Relaxed structures from a DFT study of these cases:
- tricarbonyl(trimethylenemethane)ruthenium adsorbed on bare Ta(110)
- the reaction Ru(tmm)(CO)3 → C7H5O3Ru* + H* (by C-H scission; Ru(tmm)(CO)3 = tricarbonyl(trimethylenemethane)ruthenium) on bare Ta(110)

They can include metastable forms and reference structures, such as a clean host or a free molecule. Learned potentials proposed many of the starting structures, and made any amorphous part.

A slab (C7H6O3RuTa64), relaxed in r2SCAN+rVV10 with the first 32 atoms held:
81
Lattice="11.4097 0 0 -3.8032 10.7572 0 0 0 27.5" pbc="T T F"
Ta 0.951 1.345 6
Ta 3.803 1.345 6
Ta 6.656 1.345 6
Ta 9.508 1.345 6
Ta 0 4.034 6
Ta 2.852 4.034 6
Ta 5.705 4.034 6
Ta 8.557 4.034 6
Ta -0.951 6.723 6
Ta 1.902 6.723 6
Ta 4.754 6.723 6
Ta 7.606 6.723 6
Ta -1.902 9.412 6
Ta 0.951 9.412 6
Ta 3.803 9.412 6
Ta 6.656 9.412 6
Ta 0 0 8.329
Ta 2.852 0 8.329
Ta 5.705 0 8.329
Ta 8.557 0 8.329
Ta -0.951 2.689 8.329
Ta 1.902 2.689 8.329
Ta 4.754 2.689 8.329
Ta 7.606 2.689 8.329
Ta -1.902 5.379 8.329
Ta 0.951 5.379 8.329
Ta 3.803 5.379 8.329
Ta 6.656 5.379 8.329
Ta -2.852 8.068 8.329
Ta 0 8.068 8.329
Ta 2.852 8.068 8.329
Ta 5.705 8.068 8.329
Ta 3.795 1.311 10.61
Ta 9.503 1.344 10.625
Ta 2.824 4.011 10.608
Ta 5.695 4.042 10.642
Ta 7.636 6.743 10.61
Ta 4.767 6.759 10.608
Ta -1.89 9.403 10.646
Ta 0.95 1.335 10.655
Ta 6.644 1.338 10.683
Ta -0.01 4.036 10.665
Ta 8.561 4.047 10.68
Ta -0.945 6.71 10.663
Ta 1.881 6.74 10.662
Ta 0.964 9.411 10.66
Ta 3.798 9.424 10.666
Ta 6.664 9.417 10.655
Ta 3.776 5.4 12.835
Ta 8.603 0.078 12.936
Ta 4.697 2.603 12.854
Ta 10.418 2.614 12.915
Ta 0.874 5.426 12.93
Ta 6.72 5.465 12.853
Ta -2.828 8.021 12.89
Ta -0.028 8.088 12.912
Ta 2.784 8.126 12.93
Ta -3.757 10.721 12.899
Ta -0.9 10.749 12.888
Ta 1.903 2.678 12.962
Ta -1.875 5.319 13.006
Ta 5.716 8.077 12.963
Ta 1.953 10.747 12.996
Ta 7.55 2.73 13.069
C 3.531 3.735 14.261
O 2.311 4.418 14.319
C 5.263 6.186 14.261
O 4.213 7.106 14.32
C 9.066 3.256 14.815
C 7.638 1.191 14.868
H 9.978 2.634 15.049
Ru 5.304 4.323 15.014
H 8.546 0.56 15.083
C 7.846 2.583 15.32
H 9.197 4.236 15.306
H 6.776 0.739 15.381
C 6.906 3.254 16.184
C 4.514 4.88 16.646
H 6.322 2.581 16.81
H 7.339 4.069 16.762
O 3.959 5.272 17.571

A slab (C7H6O3RuTa64), relaxed in r2SCAN+rVV10 with the first 32 atoms held:
81
Lattice="11.4097 0 0 -3.8032 10.7572 0 0 0 27.5" pbc="T T F"
Ta 0.951 1.345 6
Ta 3.803 1.345 6
Ta 6.656 1.345 6
Ta 9.508 1.345 6
Ta 0 4.034 6
Ta 2.852 4.034 6
Ta 5.705 4.034 6
Ta 8.557 4.034 6
Ta -0.951 6.723 6
Ta 1.902 6.723 6
Ta 4.754 6.723 6
Ta 7.606 6.723 6
Ta -1.902 9.412 6
Ta 0.951 9.412 6
Ta 3.803 9.412 6
Ta 6.656 9.412 6
Ta 0 0 8.329
Ta 2.852 0 8.329
Ta 5.705 0 8.329
Ta 8.557 0 8.329
Ta -0.951 2.689 8.329
Ta 1.902 2.689 8.329
Ta 4.754 2.689 8.329
Ta 7.606 2.689 8.329
Ta -1.902 5.379 8.329
Ta 0.951 5.379 8.329
Ta 3.803 5.379 8.329
Ta 6.656 5.379 8.329
Ta -2.852 8.068 8.329
Ta 0 8.068 8.329
Ta 2.852 8.068 8.329
Ta 5.705 8.068 8.329
Ta 6.657 1.342 10.642
Ta 0.967 1.371 10.614
Ta 3.824 1.371 10.627
Ta 2.858 4.048 10.642
Ta 5.708 4.042 10.627
Ta -0.966 6.707 10.63
Ta 1.898 6.725 10.644
Ta 4.751 6.727 10.649
Ta 7.597 6.699 10.628
Ta 6.643 9.386 10.621
Ta 9.495 1.344 10.653
Ta -0.009 4.045 10.657
Ta 8.555 4.021 10.662
Ta -1.902 9.405 10.671
Ta 0.957 9.424 10.659
Ta 3.799 9.413 10.686
Ta 0.014 0.002 12.877
Ta 8.551 0.034 12.928
Ta 2.903 0.122 12.936
Ta 4.742 2.742 12.879
Ta 7.527 2.672 12.912
Ta 10.358 2.722 12.917
Ta -1.861 5.333 12.9
Ta 0.989 5.397 12.889
Ta 3.825 5.402 12.886
Ta 6.674 5.354 12.888
Ta 8.555 7.939 12.937
Ta -0.035 8.016 12.943
Ta 2.808 8.036 12.938
Ta 5.749 0.035 12.975
Ta 1.86 2.712 12.956
Ta 5.725 8.049 12.973
C 7.336 9.069 14.237
C 0.311 9.786 14.164
C 1.443 0.911 14.293
O 0.34 1.752 14.314
O 6.15 9.787 14.343
O 1.407 9.044 14.429
Ru -2.197 9.696 15.025
H -1.173 7.437 16.496
H 8.399 7.367 16.474
C -2.114 7.973 16.493
H 7.088 9.498 16.857
H -0.022 9.582 16.866
C -3.373 10.019 16.851
C -0.989 10.069 16.889
H 0.4 0.306 17.138
C -2.162 9.282 17.064
H 2.8 0.361 17.155

A slab (C7H6O3RuTa64), relaxed in r2SCAN+rVV10 with the first 32 atoms held:
81
Lattice="11.4097 0 0 -3.8032 10.7572 0 0 0 27.5" pbc="T T F"
Ta 0.951 1.345 6
Ta 3.803 1.345 6
Ta 6.656 1.345 6
Ta 9.508 1.345 6
Ta 0 4.034 6
Ta 2.852 4.034 6
Ta 5.705 4.034 6
Ta 8.557 4.034 6
Ta -0.951 6.723 6
Ta 1.902 6.723 6
Ta 4.754 6.723 6
Ta 7.606 6.723 6
Ta -1.902 9.412 6
Ta 0.951 9.412 6
Ta 3.803 9.412 6
Ta 6.656 9.412 6
Ta 0 0 8.329
Ta 2.852 0 8.329
Ta 5.705 0 8.329
Ta 8.557 0 8.329
Ta -0.951 2.689 8.329
Ta 1.902 2.689 8.329
Ta 4.754 2.689 8.329
Ta 7.606 2.689 8.329
Ta -1.902 5.379 8.329
Ta 0.951 5.379 8.329
Ta 3.803 5.379 8.329
Ta 6.656 5.379 8.329
Ta -2.852 8.068 8.329
Ta 0 8.068 8.329
Ta 2.852 8.068 8.329
Ta 5.705 8.068 8.329
Ta 0.964 1.334 10.633
Ta 9.531 1.328 10.618
Ta 0.005 4.018 10.621
Ta 2.839 4.043 10.639
Ta 5.694 4.028 10.636
Ta 8.574 4.027 10.632
Ta 1.872 6.725 10.623
Ta 7.607 6.727 10.638
Ta 3.805 9.42 10.623
Ta 3.814 1.377 10.677
Ta 6.658 1.351 10.663
Ta -0.97 6.733 10.656
Ta 4.729 6.731 10.685
Ta -1.909 9.42 10.661
Ta 0.928 9.445 10.666
Ta 6.647 9.385 10.686
Ta 2.798 0.09 12.913
Ta 5.611 0.12 12.929
Ta -0.907 2.645 12.86
Ta 7.726 2.624 12.871
Ta 1.928 2.724 12.869
Ta -1.874 5.327 12.903
Ta 6.817 5.253 12.86
Ta 0.877 5.399 12.926
Ta 8.566 8.034 12.894
Ta 2.781 8.136 12.906
Ta -0.14 8.184 12.902
Ta 4.778 10.734 12.914
Ta 7.62 10.709 12.893
Ta 4.797 2.76 12.976
Ta 3.68 5.407 13.042
Ta 5.702 7.933 13.109
O 5.353 4.623 14.306
C 5.405 6.062 14.303
C 2.337 6.47 14.311
O 1.128 7.127 14.29
C 4.266 8.998 14.295
O 3.243 9.944 14.279
Ru 4.017 7.181 15.242
C 2.785 8.065 16.918
C 3.761 5.853 17.029
H 1.78 7.663 16.958
H 2.879 9.142 16.988
H 2.785 5.384 17.064
C 5.173 7.788 17.058
H 5.322 8.859 17.107
H 4.616 5.208 17.185
H 6.047 7.166 17.208
C 3.878 7.246 17.326

A slab (C7H6O3RuTa64), relaxed in r2SCAN+rVV10 with the first 32 atoms held:
81
Lattice="11.4097 0 0 -3.8032 10.7572 0 0 0 27.5" pbc="T T F"
Ta 0.951 1.345 6
Ta 3.803 1.345 6
Ta 6.656 1.345 6
Ta 9.508 1.345 6
Ta 0 4.034 6
Ta 2.852 4.034 6
Ta 5.705 4.034 6
Ta 8.557 4.034 6
Ta -0.951 6.723 6
Ta 1.902 6.723 6
Ta 4.754 6.723 6
Ta 7.606 6.723 6
Ta -1.902 9.412 6
Ta 0.951 9.412 6
Ta 3.803 9.412 6
Ta 6.656 9.412 6
Ta 0 0 8.329
Ta 2.852 0 8.329
Ta 5.705 0 8.329
Ta 8.557 0 8.329
Ta -0.951 2.689 8.329
Ta 1.902 2.689 8.329
Ta 4.754 2.689 8.329
Ta 7.606 2.689 8.329
Ta -1.902 5.379 8.329
Ta 0.951 5.379 8.329
Ta 3.803 5.379 8.329
Ta 6.656 5.379 8.329
Ta -2.852 8.068 8.329
Ta 0 8.068 8.329
Ta 2.852 8.068 8.329
Ta 5.705 8.068 8.329
Ta 0.951 1.338 10.626
Ta 9.512 1.343 10.637
Ta -0.007 4.048 10.641
Ta 2.844 4.022 10.622
Ta -0.965 6.726 10.649
Ta 4.761 6.734 10.622
Ta -1.898 9.41 10.637
Ta 0.944 9.424 10.649
Ta 3.788 9.415 10.641
Ta 6.663 9.415 10.627
Ta 6.652 1.341 10.671
Ta 3.809 1.352 10.659
Ta 5.701 4.036 10.695
Ta 8.561 4.038 10.671
Ta 1.88 6.738 10.666
Ta 7.601 6.715 10.659
Ta -0.906 2.672 12.841
Ta 4.787 10.72 12.842
Ta 2.871 0.02 12.893
Ta 1.902 2.682 12.921
Ta -1.891 5.382 12.878
Ta 3.75 5.414 12.898
Ta 0.824 5.461 12.909
Ta 8.544 8.044 12.892
Ta -0.093 8.133 12.906
Ta 5.712 8.067 12.919
Ta 2.734 8.158 12.909
Ta -3.756 10.726 12.869
Ta 1.902 10.746 12.878
Ta 7.761 2.578 13.104
Ta 4.758 2.693 13.069
Ta 6.652 5.37 13.066
C 3.351 3.755 14.309
O 2.131 4.419 14.264
C 5.186 6.34 14.305
O 4.15 7.267 14.26
C 6.454 3.486 14.528
O 7.433 2.81 15.089
Ru 4.976 4.547 15.269
C 3.72 5.47 16.927
H 2.721 5.053 16.976
H 3.798 6.549 16.96
H 3.747 2.803 17.133
C 4.719 3.278 17.092
C 6.119 5.216 17.078
H 6.265 6.289 17.105
H 6.992 4.597 17.245
H 5.583 2.645 17.254
C 4.825 4.679 17.353

A slab (C7H6O3RuTa64), relaxed in r2SCAN+rVV10 with the first 32 atoms held:
81
Lattice="11.4097 0 0 -3.8032 10.7572 0 0 0 27.5" pbc="T T F"
Ta 0.951 1.345 6
Ta 3.803 1.345 6
Ta 6.656 1.345 6
Ta 9.508 1.345 6
Ta 0 4.034 6
Ta 2.852 4.034 6
Ta 5.705 4.034 6
Ta 8.557 4.034 6
Ta -0.951 6.723 6
Ta 1.902 6.723 6
Ta 4.754 6.723 6
Ta 7.606 6.723 6
Ta -1.902 9.412 6
Ta 0.951 9.412 6
Ta 3.803 9.412 6
Ta 6.656 9.412 6
Ta 0 0 8.329
Ta 2.852 0 8.329
Ta 5.705 0 8.329
Ta 8.557 0 8.329
Ta -0.951 2.689 8.329
Ta 1.902 2.689 8.329
Ta 4.754 2.689 8.329
Ta 7.606 2.689 8.329
Ta -1.902 5.379 8.329
Ta 0.951 5.379 8.329
Ta 3.803 5.379 8.329
Ta 6.656 5.379 8.329
Ta -2.852 8.068 8.329
Ta 0 8.068 8.329
Ta 2.852 8.068 8.329
Ta 5.705 8.068 8.329
Ta 0.944 1.34 10.623
Ta 6.658 1.357 10.636
Ta 5.691 4.044 10.639
Ta 2.841 4.062 10.623
Ta 4.77 6.724 10.622
Ta 7.62 6.714 10.633
Ta 0.947 9.411 10.638
Ta 3.815 9.399 10.632
Ta 6.679 9.396 10.618
Ta 9.502 1.34 10.663
Ta 3.788 1.366 10.685
Ta -0.038 4.045 10.666
Ta 8.53 4.013 10.677
Ta -0.96 6.728 10.66
Ta 1.886 6.739 10.656
Ta -1.879 9.43 10.686
Ta 1.813 2.734 12.906
Ta 10.314 2.738 12.928
Ta 6.631 5.343 12.869
Ta 3.759 5.442 12.926
Ta 9.405 5.401 12.913
Ta 0.794 5.472 12.901
Ta 5.761 8.042 12.861
Ta -2.802 8.073 12.893
Ta 0.034 8.071 12.895
Ta 2.91 8.06 12.903
Ta 2.073 10.647 12.859
Ta -3.774 10.743 12.914
Ta 4.854 10.666 12.871
Ta 7.555 2.626 12.977
Ta 4.686 2.797 13.043
Ta 2.978 0.048 13.109
C 1.495 1.047 14.295
C 4.642 0.951 14.303
O 5.981 1.479 14.308
O 0.263 1.697 14.279
C 3.236 3.708 14.311
O 2.213 4.63 14.291
Ru 3.124 1.887 15.243
C 1.88 2.752 16.921
H 0.897 2.303 16.99
C 4.291 2.57 17.028
H 1.924 3.833 16.962
H 1.978 0.095 17.107
C 2.938 0.593 17.058
H 4.408 3.646 17.066
H 5.185 1.978 17.184
H 0.013 10.733 17.207
C 3.017 1.995 17.327

A slab (C7H6O3RuTa64), relaxed in r2SCAN+rVV10 with the first 32 atoms held:
81
Lattice="11.4097 0 0 -3.8032 10.7572 0 0 0 27.5" pbc="T T F"
Ta 0.951 1.345 6
Ta 3.803 1.345 6
Ta 6.656 1.345 6
Ta 9.508 1.345 6
Ta 0 4.034 6
Ta 2.852 4.034 6
Ta 5.705 4.034 6
Ta 8.557 4.034 6
Ta -0.951 6.723 6
Ta 1.902 6.723 6
Ta 4.754 6.723 6
Ta 7.606 6.723 6
Ta -1.902 9.412 6
Ta 0.951 9.412 6
Ta 3.803 9.412 6
Ta 6.656 9.412 6
Ta 0 0 8.329
Ta 2.852 0 8.329
Ta 5.705 0 8.329
Ta 8.557 0 8.329
Ta -0.951 2.689 8.329
Ta 1.902 2.689 8.329
Ta 4.754 2.689 8.329
Ta 7.606 2.689 8.329
Ta -1.902 5.379 8.329
Ta 0.951 5.379 8.329
Ta 3.803 5.379 8.329
Ta 6.656 5.379 8.329
Ta -2.852 8.068 8.329
Ta 0 8.068 8.329
Ta 2.852 8.068 8.329
Ta 5.705 8.068 8.329
Ta 3.813 1.366 10.628
Ta 0.006 4.054 10.628
Ta 2.867 4.064 10.641
Ta 4.744 6.709 10.63
Ta 7.605 6.707 10.626
Ta -1.919 9.393 10.628
Ta 3.792 9.418 10.637
Ta 6.626 9.365 10.596
Ta 6.651 1.348 10.675
Ta 9.498 1.33 10.657
Ta 0.959 1.371 10.676
Ta 5.718 4.02 10.674
Ta 8.556 4.032 10.653
Ta -0.95 6.721 10.657
Ta 1.898 6.745 10.659
Ta 0.95 9.422 10.658
Ta 7.528 10.601 12.846
Ta -0.93 2.728 12.941
Ta 1.832 2.877 12.942
Ta 3.781 5.439 12.888
Ta 6.675 5.374 12.881
Ta 9.471 5.361 12.891
Ta 0.889 5.459 12.899
Ta 5.669 8.011 12.883
Ta 0.051 8.073 12.946
Ta 2.894 8.084 12.907
Ta 1.915 10.733 12.883
Ta 2.85 0.05 12.996
Ta 4.778 2.641 12.97
Ta 7.617 2.702 12.959
Ta -2.832 8.024 12.95
Ta 4.739 10.749 12.982
C 10.238 0.964 14.214
C 2.958 1.603 14.339
C -2.517 9.826 14.286
O 9.079 1.683 14.413
O -1.388 9.036 14.363
O 3.387 2.833 14.625
Ru 0.861 1.004 15.031
H 1.571 3.458 16.345
C 0.702 2.813 16.389
H -0.262 3.306 16.354
H 10.094 1.119 16.84
C 11.086 0.689 16.883
C 2.053 0.87 16.919
H 2.968 1.448 16.902
C 0.804 1.55 17.043
H 7.352 10.416 17.213
H -1.67 10.607 17.272

A slab (C7H6O3RuTa64), relaxed in r2SCAN+rVV10 with the first 32 atoms held:
81
Lattice="11.4097 0 0 -3.8032 10.7572 0 0 0 27.5" pbc="T T F"
Ta 0.951 1.345 6
Ta 3.803 1.345 6
Ta 6.656 1.345 6
Ta 9.508 1.345 6
Ta 0 4.034 6
Ta 2.852 4.034 6
Ta 5.705 4.034 6
Ta 8.557 4.034 6
Ta -0.951 6.723 6
Ta 1.902 6.723 6
Ta 4.754 6.723 6
Ta 7.606 6.723 6
Ta -1.902 9.412 6
Ta 0.951 9.412 6
Ta 3.803 9.412 6
Ta 6.656 9.412 6
Ta 0 0 8.329
Ta 2.852 0 8.329
Ta 5.705 0 8.329
Ta 8.557 0 8.329
Ta -0.951 2.689 8.329
Ta 1.902 2.689 8.329
Ta 4.754 2.689 8.329
Ta 7.606 2.689 8.329
Ta -1.902 5.379 8.329
Ta 0.951 5.379 8.329
Ta 3.803 5.379 8.329
Ta 6.656 5.379 8.329
Ta -2.852 8.068 8.329
Ta 0 8.068 8.329
Ta 2.852 8.068 8.329
Ta 5.705 8.068 8.329
Ta 0.956 1.332 10.643
Ta 3.79 1.307 10.613
Ta 9.489 1.341 10.647
Ta 2.82 4.012 10.609
Ta 5.693 4.046 10.644
Ta 7.637 6.741 10.619
Ta 4.769 6.768 10.61
Ta -1.887 9.398 10.639
Ta 0.957 9.404 10.648
Ta 6.632 1.334 10.671
Ta -0.008 4.038 10.661
Ta 8.568 4.042 10.668
Ta -0.937 6.712 10.658
Ta 1.885 6.74 10.662
Ta 3.796 9.44 10.678
Ta 6.668 9.413 10.65
Ta 3.775 5.408 12.833
Ta 4.685 2.604 12.857
Ta 0.869 5.41 12.922
Ta 6.715 5.472 12.857
Ta -2.81 8.032 12.909
Ta -0.029 8.08 12.913
Ta 2.785 8.141 12.928
Ta -3.731 10.713 12.865
Ta -0.905 10.713 12.904
Ta 8.572 0.097 13.003
Ta 1.919 2.665 12.959
Ta 7.51 2.706 13.006
Ta 10.425 2.667 12.975
Ta -1.882 5.325 13.031
Ta 5.724 8.076 12.961
Ta 1.912 10.736 12.965
H 10.178 0.924 13.939
C 3.514 3.746 14.255
O 2.279 4.405 14.314
C 5.248 6.189 14.271
O 4.21 7.12 14.323
C 9.046 3.543 14.515
C 7.767 1.422 14.967
Ru 5.287 4.345 15.018
H 9.111 4.587 14.965
H 8.644 0.783 15.201
C 8.015 2.854 15.261
H 6.899 1.051 15.516
C 7.082 3.558 16.134
H 7.48 4.495 16.528
C 4.513 4.88 16.665
H 6.676 2.94 16.932
O 3.98 5.257 17.608

A slab (C7H6O3RuTa64), relaxed in r2SCAN+rVV10 with the first 32 atoms held:
81
Lattice="11.4097 0 0 -3.8032 10.7572 0 0 0 27.5" pbc="T T F"
Ta 0.951 1.345 6
Ta 3.803 1.345 6
Ta 6.656 1.345 6
Ta 9.508 1.345 6
Ta 0 4.034 6
Ta 2.852 4.034 6
Ta 5.705 4.034 6
Ta 8.557 4.034 6
Ta -0.951 6.723 6
Ta 1.902 6.723 6
Ta 4.754 6.723 6
Ta 7.606 6.723 6
Ta -1.902 9.412 6
Ta 0.951 9.412 6
Ta 3.803 9.412 6
Ta 6.656 9.412 6
Ta 0 0 8.329
Ta 2.852 0 8.329
Ta 5.705 0 8.329
Ta 8.557 0 8.329
Ta -0.951 2.689 8.329
Ta 1.902 2.689 8.329
Ta 4.754 2.689 8.329
Ta 7.606 2.689 8.329
Ta -1.902 5.379 8.329
Ta 0.951 5.379 8.329
Ta 3.803 5.379 8.329
Ta 6.656 5.379 8.329
Ta -2.852 8.068 8.329
Ta 0 8.068 8.329
Ta 2.852 8.068 8.329
Ta 5.705 8.068 8.329
Ta 0.954 1.339 10.643
Ta 3.803 1.327 10.635
Ta 6.673 1.37 10.61
Ta 9.515 1.38 10.614
Ta -0.034 4.03 10.619
Ta 2.81 3.973 10.564
Ta 8.535 4.061 10.64
Ta -0.954 6.719 10.645
Ta -1.884 9.415 10.643
Ta 0.966 9.378 10.617
Ta 6.695 9.464 10.617
Ta 5.671 4.038 10.677
Ta 1.915 6.691 10.697
Ta 4.764 6.724 10.687
Ta 7.591 6.75 10.674
Ta 3.838 9.41 10.712
Ta 0.091 0.01 12.93
Ta 2.836 0.033 12.914
Ta 4.673 2.642 12.91
Ta 1.818 2.691 12.905
Ta 10.453 2.698 12.898
Ta 3.622 5.116 12.861
Ta 0.829 5.348 12.922
Ta 9.483 5.341 12.887
Ta -2.753 8.067 12.869
Ta 0.071 8.077 12.946
Ta 1.943 10.743 12.87
Ta 8.677 0.135 12.981
Ta 7.607 2.727 12.955
Ta 6.563 5.456 12.987
Ta 5.873 8.321 12.988
Ta 2.956 7.943 13.055
C 4.699 6.587 13.785
C 7.174 0.939 14.263
O 6.078 1.769 14.325
C 1.636 9.085 14.266
O 0.442 9.795 14.313
O 5.852 6.821 14.492
Ru 3.506 9.743 14.979
H 4.595 7.567 16.448
H 6.004 9.571 16.367
C 5.114 10.174 16.495
H 9.075 0.478 16.649
C 3.732 8.207 16.582
H 2.794 7.717 16.814
C 3.931 9.558 17.01
C 2.755 10.368 16.988
H 6.644 0.678 17.146
H 1.8 9.918 17.226

A slab (C7H6O3RuTa64), relaxed in r2SCAN+rVV10 with the first 32 atoms held:
81
Lattice="11.4097 0 0 -3.8032 10.7572 0 0 0 27.5" pbc="T T F"
Ta 0.951 1.345 6
Ta 3.803 1.345 6
Ta 6.656 1.345 6
Ta 9.508 1.345 6
Ta 0 4.034 6
Ta 2.852 4.034 6
Ta 5.705 4.034 6
Ta 8.557 4.034 6
Ta -0.951 6.723 6
Ta 1.902 6.723 6
Ta 4.754 6.723 6
Ta 7.606 6.723 6
Ta -1.902 9.412 6
Ta 0.951 9.412 6
Ta 3.803 9.412 6
Ta 6.656 9.412 6
Ta 0 0 8.329
Ta 2.852 0 8.329
Ta 5.705 0 8.329
Ta 8.557 0 8.329
Ta -0.951 2.689 8.329
Ta 1.902 2.689 8.329
Ta 4.754 2.689 8.329
Ta 7.606 2.689 8.329
Ta -1.902 5.379 8.329
Ta 0.951 5.379 8.329
Ta 3.803 5.379 8.329
Ta 6.656 5.379 8.329
Ta -2.852 8.068 8.329
Ta 0 8.068 8.329
Ta 2.852 8.068 8.329
Ta 5.705 8.068 8.329
Ta 2.929 4.134 10.54
Ta 5.756 4.015 10.613
Ta 0.036 4.062 10.65
Ta 7.596 6.642 10.594
Ta -0.971 6.702 10.609
Ta 4.751 6.718 10.616
Ta 1.897 6.772 10.624
Ta 6.613 9.33 10.627
Ta 6.651 1.313 10.655
Ta 9.51 1.286 10.703
Ta 0.946 1.379 10.716
Ta 3.805 1.397 10.685
Ta 8.591 3.975 10.671
Ta -1.929 9.427 10.692
Ta 3.77 9.402 10.664
Ta 0.922 9.453 10.655
Ta 2.107 3.078 12.837
Ta 7.587 2.598 12.925
Ta -0.908 2.681 12.923
Ta 4.865 2.739 12.922
Ta 6.735 5.256 12.898
Ta 1.02 5.485 12.886
Ta 3.906 5.481 12.92
Ta 8.562 7.797 12.876
Ta -0.076 8.041 12.911
Ta 4.669 10.677 12.944
Ta 5.625 0.007 13.013
Ta 2.739 0.2 13.019
Ta -1.819 5.286 12.957
Ta 5.659 7.928 12.999
Ta 2.768 8.091 12.954
Ta 7.507 10.502 12.996
C 1.002 1.525 13.571
C 0.096 9.733 14.243
C 7.38 8.777 14.268
O -0.131 1.331 14.361
O 1.313 9.076 14.386
O 6.202 9.484 14.473
Ru -1.856 9.125 14.982
C 1.92 0.139 16.401
H 0.997 0.702 16.358
H 2.841 0.708 16.354
C -0.701 8.823 16.837
C -3.09 8.881 16.837
H 0.268 9.304 16.845
H 7.377 9.413 16.814
C -1.881 9.611 17.015
H -0.718 7.783 17.14
H 8.282 7.833 17.108
